r²SCAN gives HfCoB4 (hafnium cobalt boride) (Pbam) a C44 of 147 GPa, a C55 of 153 GPa and a C66 of 231 GPa.
r²SCAN predicts that LaScZn2Al2 (P-3m1) has a volume per atom of 21 A^3/atom.